With harmonic transition-state theory on optB88-vdW//rev-vdW-DF2, we obtain for the reaction Ni(acac)2* → Ni(acac)* + acac* on Al/Ni-terminated NiAl(110) precovered with 21.9 Ni per nm² (1.64 nm² cell, acac: acetylacetonate) (remark: the same calculation in rev-vdW-DF2 missed its lab check on clean surfaces' barriers; only an estimate, as no saddle converged; may be too fast, as any rise to the separated fragments isn't counted) a log10 of the reaction probability per collision from the gas (300 °C) of 0.0.

Calculations on the etch step Cl2(g) → Cl (held as an anion, near the surface but with no covalent bond to it) + Cl (on the site's own Si and its neighbour Si), with the surface's Si-Si parted (the first reaction of Cl2 near the Si-Ge back bond of (*Ge)(*Si)(*SiCl)SiCl; Ge in place of one of the site's Si neighbours) on silicon (100) surface in the 2×1 reconstruction with one chlorine atom at each end of every dimer (1.18 nm² slab model) with HSE06-D3(BJ)//r²SCAN+rVV10 with a ωB97M-V cluster correction (remark: r2SCAN+rVV10 missed its lab check on barriers; another bond may react more easily) yield an activation barrier (from the adsorbed state) of 1.03 eV, a transition-state energy (relative to the separated reactants) of 0.87 eV, a reverse barrier of 0.77 eV and an overall barrier (largest rise from any state to a later one) of 1.03 eV.